Calculated properties

formula; space group; theory; remark; enthalpy of mixing ΔH_mix from the P1 end members SbPS and BiPS [meV per atom]
Bi3SbP4S4; P1; r2SCAN+D3(BJ); doubtful: the reference from which the result counts may be unsound; -9.717